First-principles data

crystal  symmetry  system  functional  result
Ni1 Rh2 Sc1  P4/mmm  -  LDA  DOS near E<sub>F</sub> (about ±0.4 eV) 1.097 states/eV per atom
Bi1 In2 Pd8  Cmmm  -  r2SCAN+SOC  DOS near E<sub>F</sub> (about ±0.4 eV) 0.405 states/eV per atom
Nb2 S7 Te1 W2  P3m1  point defect Ta<sub>W</sub> (site 2 of 2), substituted fraction x = 1/6  GFN1-xTB (tight binding)  DOS near E<sub>F</sub> (about ±0.4 eV) 0.761 states/eV per atom
Al1 Cu1 Ir1 Zr1  F-43m  point defect Vac<sub>Zr</sub><sup>×</sup>, simulation box of 32 atoms  GGA-PBEsol  DOS near E<sub>F</sub> (about ±0.4 eV) 0.617 states/eV per atom
Y8PSe4S3  R-3m  -  optB88-vdW  DOS near E<sub>F</sub> (about ±0.4 eV) 0.387 states/eV per atom
Si2 Ta1  P3<sub>1</sub>12  point defect Fe<sub>Ta</sub>, substituted fraction x = 1/9  GGA-PBEsol  DOS near E<sub>F</sub> (about ±0.4 eV) 0.321 states/eV per atom
ordered CaGa<sub>2.5</sub>Al<sub>1.5</sub>  P-4m2  point defect Ga<sub>Al</sub><sup>×</sup> (5-fold site), simulation box of 30 atoms  r²SCAN  DOS near E<sub>F</sub> (about ±0.4 eV) 0.226 states/eV per atom
Ga1 Pt1 Sc1  Pnma  -  GGA-PBEsol  DOS near E<sub>F</sub> (about ±0.4 eV) 0.478 states/eV per atom
Ag2 Au3 In3  C2/m  point defect Ag<sub>i</sub><sup>×</sup>, simulation box of 24 atoms  HISS  DOS near E<sub>F</sub> (about ±0.4 eV) 0.238 states/eV per atom
Nb5 Rh1 Ta2  I4/mmm  point defect Vac<sub>Ta</sub><sup>×</sup>, simulation box of 32 atoms  GGA-PBEsol  DOS near E<sub>F</sub> (about ±0.4 eV) 0.913 states/eV per atom
C4 Ta1 Ti3  Pm-3m  point defect C<sub>i</sub><sup>×</sup>, simulation box of 32 atoms  rMS-RPBEl  DOS near E<sub>F</sub> (about ±0.4 eV) 0.247 states/eV per atom
Co2 Y1 Zn1  R3m  -  SOGGA  DOS near E<sub>F</sub> (about ±0.4 eV) 0.989 states/eV per atom; spin polarization around the Fermi energy -32.30 %; largest local magnetic moment (spin contribution) 1.327 Bohr magnetons
Ir2 Ta1 Ti5  P-4m2  -  r2SCAN+rVV10  DOS near E<sub>F</sub> (about ±0.4 eV) 1.078 states/eV per atom
ordered Mo<sub>0.5</sub>W<sub>0.5</sub>Rh<sub>2</sub>  P-1  -  HSE06  DOS near E<sub>F</sub> (about ±0.4 eV) 0.538 states/eV per atom
Ba2TaRuO6  P4/mmm  N substituting for O (next to 2 Ta), 1 in 24  LDA  DOS near E<sub>F</sub> (about ±0.4 eV) 0.344 states/eV per atom; total spin moment m<sub>s</sub> of the cell 0.001 Bohr magnetons; largest local magnetic moment (spin contribution) 0.000 Bohr magnetons
Ru5AuGa6  Immm  -  TM  DOS near E<sub>F</sub> (about ±0.4 eV) 0.473 states/eV per atom
As2 In6 N1 Sb3  Cm  -  GGA-PBEsol  DOS near E<sub>F</sub> (about ±0.4 eV) 0.142 states/eV per atom
Sn1 Ta3  P4/mmm  -  rVV10  DOS near E<sub>F</sub> (about ±0.4 eV) 0.709 states/eV per atom
Heusler TiCu<sub>2</sub>Al  -  -  WC  DOS near E<sub>F</sub> (about ±0.4 eV) 0.475 states/eV per atom
As1 Ca1 Cu1  P-6m2  point defect Vac<sub>As</sub><sup>×</sup>, simulation box of 24 atoms  r²SCAN  DOS near E<sub>F</sub> (about ±0.4 eV) 0.270 states/eV per atom
Au1 Cu1 Pt1 Ti1  I-4m2  -  LDA  DOS near E<sub>F</sub> (about ±0.4 eV) 0.824 states/eV per atom
Ti2PtAl3  Cmmm  neutral Al vacancy (next to 4 Al, 4 Pt and 4 Ti), 36-atom cell  AM05  DOS near E<sub>F</sub> (about ±0.4 eV) 0.680 states/eV per atom
Li1 Mg3 Pd18 W2  I4mm  -  r²SCAN  DOS near E<sub>F</sub> (about ±0.4 eV) 0.681 states/eV per atom; mixing enthalpy with respect to P4/mmm Mg<sub>2</sub>WPd<sub>9</sub> and P4/mmm Li<sub>2</sub>WPd<sub>9</sub> 2.454 meV/atom
Hf2 S1 Se7 Ta2  P3m1  -  HSE06+D3(BJ)  DOS near E<sub>F</sub> (about ±0.4 eV) 0.298 states/eV per atom